First-principles data

crystal; space group; functional; remark; result
Na6Be8O11; P-1, No. 2; DFT (r2SCAN); -; "electronic contribution to the dielectric constant 2.49; ε_0 − ε_∞ 7.17; n 1.58; birefringence magnitude 0.043; sub-bandgap reflectance 0.050; α_el 20.4 Å³ per formula unit"
C12H8AgF6N6P; P-1; r2SCAN and r2SCAN+rVV10; has imaginary modes; "electronic contribution to the dielectric constant 4.23; n 2.06; birefringence magnitude 1.216; sub-bandgap reflectance 0.120; α_el 45.2 Å³ per formula unit; max. polar LO freq. 3228 1/cm"
dicalcium stannate (Ca2SnO4); Pbam, No. 55; DFT (r2SCAN); -; "electronic contribution to the dielectric constant 3.66; ε_0 − ε_∞ 8.02; n 1.91; birefringence magnitude 0.058; sub-bandgap reflectance 0.098; α_el 10.2 Å³ per formula unit"
double perovskite barium zinc tungstate; -; hybrid DFT (HSE06); -; "electronic contribution to the dielectric constant 4.33; n 2.08; birefringence magnitude 0.000; sub-bandgap reflectance 0.123; α_el 16.9 Å³ per formula unit"